Calculated properties

At the DFT-PBEsol level, CuNi2AuIn2 [Cmmm] shows a density of states within about 0.2 eV of the Fermi level of 0.589 states/eV per atom.
According to MS1, tetragonal Mo4Al [I4/m, tetragonal] has a density of states within about 0.2 eV of the Fermi level of 0.546 states/eV per atom.
At the HISS+SOC level, tetragonal YGaPbSi [P4/mmm, tetragonal] (remark: doubtful: the k-mesh, or the interpolation on it, may be too coarse) shows a density of states within about 0.2 eV of the Fermi level of 0.336 states/eV per atom.
According to DFT-PBEsol, tetragonal EuMnAlIn2 [P4/mmm, tetragonal] (remark: doubtful) has a density of states within about 0.2 eV of the Fermi level of 0.775 states/eV per atom.
According to DFT-PBEsol, hexagonal Hf3Zr3PtSb2 [P-62m, hexagonal] (+0.5% (11-20) biaxial strain) has a density of states within about 0.2 eV of the Fermi level of 0.616 states/eV per atom, an energy relative to the unstrained cell of 0.757 meV/atom and a mean in-plane stress, positive in tension of 1.111 GPa.
At the DFT-r2SCAN level, tetragonal Ti5In4 [I4/mmm, tetragonal] (under +6.75% shear between [100] and [001]) shows a density of states within about 0.2 eV of the Fermi level of 0.677 states/eV per atom, an energy relative to the unstrained cell of 20.36 meV/atom and a shear stress of 4.954 GPa.
According to DFT-PBEsol, rhombohedral Ta5C3P2 [R-3m, rhombohedral] (uniaxial strain ε = +1.5% along [0001]) has a density of states within about 0.2 eV of the Fermi level of 0.263 states/eV per atom, an energy relative to the unstrained cell of 2.707 meV/atom and a uniaxial stress, positive in tension of 4.720 GPa.
According to DFT-HSE06, trigonal Gd2Pd6In [P-3m1, trigonal] (uniaxial strain ε = +0.75% along [0001]) (remark: doubtful) has a density of states within about 0.2 eV of the Fermi level of 0.278 states/eV per atom.
According to optB88-vdW, rhombohedral Fe4NiGa2 [R-3m, rhombohedral] (-0.75% (0001) biaxial strain) has a density of states within about 0.2 eV of the Fermi level of 0.440 states/eV per atom, a spin polarisation near the Fermi level of 13.09 % and a largest spin moment on one atom of 2.161 μB.
At the DFT-r2SCAN level, B19 MoRh (uniaxial strain ε = +1.2% along [100]) shows a density of states within about 0.2 eV of the Fermi level of 0.762 states/eV per atom, a mean Fermi velocity of 5.333 10⁵ m/s, an energy relative to the unstrained cell of 2.966 meV/atom and a uniaxial stress, positive in tension of 5.239 GPa.
According to DFT-PBEsol, cubic CsTlRuF6 [F-43m, cubic] (remark: doubtful: the average over energy may be far from the value at the Fermi level itself, and can even change the other way) has a density of states within about 0.2 eV of the Fermi level of 0.903 states/eV per atom.
At the DFT-HSE06 level, tetragonal Hf2OsIn [P4/mmm, tetragonal] (in the unit cell of Hf2FeIn) shows a density of states within about 0.2 eV of the Fermi level of 0.567 states/eV per atom.
According to DFT-HSE06, Sc4PtAu2Ga [R-3m] (on the lattice of Sc4PtCu2Ga) has a density of states within about 0.2 eV of the Fermi level of 0.445 states/eV per atom.
At the DFT (LDA) level, cubic Cr4CoRh [F-43m, cubic] shows a density of states within about 0.2 eV of the Fermi level of 0.881 states/eV per atom.
According to DFT-r2SCAN, Cd4SnSe5 [I4/mmm] has a density of states within about 0.2 eV of the Fermi level of 0.121 states/eV per atom.
According to N12, tetragonal VCuCd2 [P4/mmm, tetragonal] (in the unit cell of VCuGa2) has a density of states within about 0.2 eV of the Fermi level of 0.876 states/eV per atom, a mean Fermi velocity of 2.652 10⁵ m/s, a spin polarisation near the Fermi level of -32.52 %, a largest spin moment on one atom of 0.789 μB, a Poisson's ratio (Hill average) of 0.376 and a longitudinal speed of sound in a polycrystal of 5.894 km/s.
At the DFT-PBEsol level, monoclinic Ni2AgCu5 [C2/m, monoclinic] (+3% [001] uniaxial strain, lateral dimensions fixed) shows a density of states within about 0.2 eV of the Fermi level of 0.573 states/eV per atom, a largest spin moment on one atom of 0.040 μB, an energy relative to the unstrained cell of 8.500 meV/atom and a uniaxial stress, positive in tension of 7.412 GPa.
According to DFT-PBEsol, NbAu5 [Cmmm] has a density of states within about 0.2 eV of the Fermi level of 0.873 states/eV per atom.
According to DFT-HSE06, orthorhombic Hf2VSi2Ge [Cmmm, orthorhombic] has a density of states within about 0.2 eV of the Fermi level of 0.416 states/eV per atom.
At the AM05 level, cubic BaSrTiRuO6 [F-43m, cubic] (uniaxial strain ε = +4.5% along [111]) shows a density of states within about 0.2 eV of the Fermi level of 0.329 states/eV per atom, a spin polarisation near the Fermi level of -37.57 % and a largest spin moment on one atom of 1.252 μB.
According to DFT-PBEsol, trigonal CoPtRu2Si5 [P3m1, trigonal] (remark: doubtful: it relaxed to a cell whose proportions differ from the given one's by over 8%) has a density of states within about 0.2 eV of the Fermi level of 0.552 states/eV per atom.
At the r2SCAN-L level, orthorhombic CaYCo2Ga [Imm2, orthorhombic] shows a density of states within about 0.2 eV of the Fermi level of 0.822 states/eV per atom.
At the DFT-r2SCAN level, Cd3S2Te [Immm] shows a density of states within about 0.2 eV of the Fermi level of 0.101 states/eV per atom.
At the BEEF-vdW level, trigonal LaAl2Si2 [P-3m1, trigonal] shows a density of states within about 0.2 eV of the Fermi level of 0.406 states/eV per atom.